First-principles data

CrPb4 (space group Im-3m) / r2SCAN (remark: not the ground state; without LO-TO splitting) / highest zone-center phonon frequency 178 cm⁻¹